ordered W0.25Mo0.75S1.5Te0.5 (space group Imm2) / r2SCAN+D3(BJ) / longest distance from Te to its first shell of neighbours 2.708 Å